Computed values

formula  system  theory  remark  minimum S–O bond length [Å]  max. S-O bond distance [Å]  sulfur–oxygen bond distance to the surface [Å]  vertical offset Δz from the highest non-H atom of the pre-adsorption surface [Å]
HfO$_2$ (amorphous, 6.7 surface OH per nm²)  S atom (bonded to 2 O, and to O of the surface) of intact adsorbed SO2, coverage 0.84 per nm²  r2SCAN+rVV10  one small patch, and a learned potential made the glass  1.47  1.53  1.68  -0.9